First-principles data

Within HSE06, orthorhombic Ge2Sc (Fmmm, orthorhombic) is found to have a volume of 18.6 Å³ per atom.
Within rVV10, monoclinic CaBi2O4 (C2/m, monoclinic) is found to have a volume of 17.3 Å³ per atom.
Within WC, Sr2SiO4 (I4/mmm) is found to have a volume of 12.0 Å³ per atom.
Within r2SCAN, orthorhombic In3Ga2P4As (Imm2, orthorhombic) is found to have a volume of 24.0 Å³ per atom.
monoclinic CdAlSiN3 (P2_1, monoclinic) (ε_biax = +3% in the (100) plane) was studied in r2SCAN, where its volume equals 11.8 Å³ per atom.
Mg2Zn3SSe4 (R3m) (+1.6% biaxial strain in the (10-10) plane) was studied in PBE0, where its volume equals 24.1 Å³ per atom.
tetragonal ordered PbS0.5Se0.5 (I4_1/amd, tetragonal) was studied in WC, where its volume equals 27.0 Å³ per atom.
Within HSE06, trigonal ordered Mg0.25Cd0.75Te (P3m1, trigonal) (uniaxially strained by +1% along [1-100]) is found to have a volume of 35.1 Å³ per atom.
Within HSE06, Sr2AlFeO6 (Fm-3m) (remark: not the ground state) is found to have a volume of 10.7 Å³ per atom.
Within PET-OMAD-S (machine-learned potential), tetragonal AgCuAl2Te4 (I-4, tetragonal) (ε_biax = +1% in the (100) plane) is found to have a volume of 28.7 Å³ per atom.
Within GFN1-xTB (tight binding), Si5Ge3Sn2 (R3m) (at 4 GPa) is found to have a volume of 23.4 Å³ per atom.
Within SCAN, tetragonal Y2GaAlN4 (I-4, tetragonal) is found to have a volume of 13.0 Å³ per atom.
orthorhombic KMg2InSe2S2 (Fmm2, orthorhombic) was studied in LDA, where its volume equals 26.0 Å³ per atom.
trigonal Co2ZnGe2 (P-3m1, trigonal) was studied in HSE06, where its volume equals 13.1 Å³ per atom.
Within PET-OMAD-S (machine-learned potential), tetragonal AgCu2Al (P4/mmm, tetragonal) is found to have a volume of 13.4 Å³ per atom.
monoclinic InGa2Al3As4BiSb (Cm, monoclinic) was studied in r2SCAN, where its volume equals 26.1 Å³ per atom.